Calculated properties

| formula | case | method | remark | result |
|---|---|---|---|---|
| Mo₅Si₃-on-Mo₅Si₃(110) thermal ALD (Si-terminated starting surface, MoBr₄ pulse, then SiHCl₃ pulse, then H₂ pulse) | doses: 10 Pa for 2 s then 100 Pa for 10 s then 100 Pa for 10 s, with 5 s purges | a mean-field microkinetic model on optB88-vdW//rev-vdW-DF2 (worse than guessing on published processes) | this model missed its lab check; growth from the precursor alone may be false; some by-products' volatility is assumed; self-limited growth, off the film's composition; the outcome rests on a by-product's vapour pressure, which is very unsure | net Mo GPC at 400 °C 0.31 atoms/nm²; net Si GPC at 400 °C 0.10 atoms/nm² |
| Mo growth on Mo(321) by thermal ALD with sequential exposures to MoO₂(acetylacetonate)2 and HCOOH | doses: 10 Pa for 2 s then 100 Pa for 10 s, with 5 s purges, acac: acetylacetonate | a mean-field microkinetic model on optB88-vdW//rev-vdW-DF2 (worse than guessing on published processes) | this model missed its lab check; every site acts as a step edge in the model; the precursor already loosens a ligand as it lands; the model has no sink for the precursor's carbon, so any that stays limits growth; saturation is unsure, as dense layers rebuild the surface; no growth of Mo, with solid MoO2 favoured; that may be false, as this functional puts deposition too far uphill | net Mo GPC at 300 °C 0.00 atoms/nm²; net Mo GPC at 400 °C 0.00 atoms/nm² |